1. a-HfO$_2$-TiO$_2$-Al$_2$O$_3$ (molar ratio 88.2:9.2:2.6): r2SCAN with HSE06's shift (remark: a learned potential made the glass) calculated Tauc optical gap 4.39 eV, RI at 633 nm 2.118
2. a-Si$_{0.73}$B$_{0.27}$O$_{0.37}$N: r2SCAN with HSE06's shift (remark: a learned potential made the glass) calculated Tauc optical gap 4.53 eV, RI at 633 nm 1.882
3. a-Al$_2$O$_3$–SiO$_2$–TiO$_2$–BaO (29 mol% Al$_2$O$_3$, 45.2 mol% SiO$_2$, 16.8 mol% TiO$_2$, 9 mol% BaO): r2SCAN+rVV10 (remark: a learned potential made the glass) density 3.061 g/cm³, E-modulus 79.5 GPa, average cation coordination number 4.54, average distance between bonded atoms 1.881 Å, formation energy per atom -3.13 eV atom⁻¹
4. a-Ge$_{50}$S$_{21}$In$_{16}$Te$_{13}$: r2SCAN+rVV10 (remark: a learned potential made the glass) density 5.101 g/cm³, E-modulus 51.4 GPa, mean coordination number 3.51, average distance between bonded atoms 2.572 Å, formation energy per atom -0.0990 eV atom⁻¹
5. a-SiO$_2$–P$_2$O$_5$–ZnO (70.1 mol% SiO$_2$, 13 mol% P$_2$O$_5$, 16.9 mol% ZnO): r2SCAN meta-GGA (remark: a learned potential made the glass) static k value 4.58
6. a-Se$_{73}$Ge$_{15}$P$_{12}$: r2SCAN with HSE06's shift (remark: a learned potential made the glass; this method failed a lab check: Tauc gap, between like materials) calculated Tauc optical gap 1.57 eV
7. a-Al$_2$O$_3$–SiO$_2$–Ta$_2$O$_5$ (48.4 mol% Al$_2$O$_3$, 41.3 mol% SiO$_2$, 10.3 mol% Ta$_2$O$_5$): r2SCAN with HSE06's shift (remark: a learned potential made the glass) calculated Tauc optical gap 5.26 eV, RI at 633 nm 1.688
8. a-Zr$_{0.4}$Hf$_{0.32}$Al$_{0.28}$O$_{1.42}$N$_{0.29}$: r2SCAN meta-GGA (remark: a learned potential made the glass) static k value 18.9
9. amorphous Ge41Te30Se29: r2SCAN with HSE06's shift (remark: a learned potential made the glass; this method failed a lab check: Tauc gap, between like materials) calculated Tauc optical gap 0.523 eV
10. a-Si$_{0.61}$Al$_{0.15}$Mg$_{0.13}$B$_{0.11}$O$_{0.76}$N$_{0.65}$: r2SCAN meta-GGA (remark: a learned potential made the glass) static k value 7.31
11. a-SnO$_2$–ZnO–SiO$_2$ (57 mol% SnO$_2$, 22 mol% ZnO, 21 mol% SiO$_2$): r2SCAN with HSE06's shift (remark: a learned potential made the glass) calculated Tauc optical gap 2.84 eV, RI at 633 nm 1.907
12. a-ZnO–Ga$_2$O$_3$ (81 mol% ZnO, 19 mol% Ga$_2$O$_3$): r2SCAN with HSE06's shift (remark: a learned potential made the glass) RI at 633 nm 1.988
13. a-Ge$_{49}$Se$_{28}$S$_{23}$: r2SCAN+rVV10 (remark: a learned potential made the glass) density 4.246 g/cm³, E-modulus 32.2 GPa, mean coordination number 2.97, average distance between bonded atoms 2.412 Å, formation energy per atom -0.145 eV atom⁻¹
14. a-Al$_2$O$_3$–MgO (34.2 mol% Al$_2$O$_3$, 65.8 mol% MgO): r2SCAN+rVV10 (remark: a learned potential made the glass) density 2.995 g/cm³, E-modulus 136 GPa, average cation coordination number 4.55, average distance between bonded atoms 1.910 Å, formation energy per atom -3.08 eV atom⁻¹
15. a-GeO$_2$–Ta$_2$O$_5$ (71 mol% GeO$_2$, 29 mol% Ta$_2$O$_5$): r2SCAN+rVV10 (remark: a learned potential made the glass) density 5.787 g/cm³, E-modulus 75.1 GPa, average cation coordination number 4.85, average distance between bonded atoms 1.856 Å, formation energy per atom -2.35 eV atom⁻¹
16. a-Si$_{0.79}$Mg$_{0.21}$O$_{0.49}$N$_{0.87}$: r2SCAN with HSE06's shift (remark: a learned potential made the glass) calculated Tauc optical gap 5.16 eV, RI at 633 nm 1.865
17. a-Se$_{68}$As$_{25}$Ge$_7$: r2SCAN with HSE06's shift (remark: a learned potential made the glass) RI at 1550 nm 2.691
18. amorphous Al89Hf11 oxynitride with 19% N: r2SCAN with HSE06's shift (remark: a learned potential made the glass) calculated Tauc optical gap 4.83 eV, RI at 633 nm 1.825
19. a-HfO$_2$–Y$_2$O$_3$–Al$_2$O$_3$–La$_2$O$_3$ (64.9 mol% HfO$_2$, 13.5 mol% Y$_2$O$_3$, 11.5 mol% Al$_2$O$_3$, 10.1 mol% La$_2$O$_3$): r2SCAN+rVV10 (remark: a learned potential made the glass) density 7.305 g/cm³, E-modulus 137 GPa, average cation coordination number 6.24, average distance between bonded atoms 2.180 Å, formation energy per atom -3.70 eV atom⁻¹
20. amorphous Co$_{75}$Hf$_{19}$B$_6$ alloy: r2SCAN meta-GGA (remark: a learned potential made the glass) density 10.53 g/cm³, mean coordination number 12.2, average distance between bonded atoms 2.600 Å, formation energy per atom -0.0591 eV atom⁻¹
21. amorphous Sb22As18Se60: r2SCAN+rVV10 (remark: a learned potential made the glass) density 4.895 g/cm³, E-modulus 16.8 GPa, mean coordination number 2.49, average distance between bonded atoms 2.550 Å, formation energy per atom -0.118 eV atom⁻¹
22. a-B$_2$O$_3$–SiO$_2$–ZrO$_2$ (24.2 mol% B$_2$O$_3$, 48.4 mol% SiO$_2$, 27.3 mol% ZrO$_2$): r2SCAN meta-GGA (remark: a learned potential made the glass) static k value 6.29
23. amorphous Si24Ge15Sb10Se51: r2SCAN with HSE06's shift (remark: a learned potential made the glass; this method failed a lab check: Tauc gap, between like materials) calculated Tauc optical gap 1.39 eV
24. a-Ge$_{46}$Te$_{32}$Si$_{22}$: r2SCAN meta-GGA (remark: a learned potential made the glass) static k value 19.6